DFT results

- NaInSeTe (Cc), Sb substituting for Te, 1 in 8: PBEsol energy of substitution 1.48 eV
- TaW7 (R-3m), neutral interstitial B, W-rich environment, 32 atoms per supercell: PBEsol defect formation energy 2.17 eV
- La8As5S3 (R-3m): r2SCAN+D3(BJ)-ATM+SOC mean density of states in a window of roughly ±0.4 eV centred on E_F 0.333 states/eV per atom
- NbCo3Ni3Al (Amm2): HISS mean density of states in a window of roughly ±0.4 eV centred on E_F 0.247 states/eV per atom, spin polarisation in the vicinity of the Fermi level -3.88 %, largest on-site spin moment 1.814 μ_B
- V5O12 (P1): LDA largest on-site spin moment 0.736 μ_B
- Mg6LaCu2 (P4/mmm): PBEsol K_0 48 GPa
- Zr4GaSnC2 (P-6m2): PBEsol lowest optical phonon frequency at Γ (imaginary shown as negative) 69.78 cm⁻¹
- CsKO2 (C2/c), Ba substituting for K, 1 in 8: PBEsol (remark: doubtful) M_tot per cell 0.103 μ_B, largest on-site spin moment 0.002 μ_B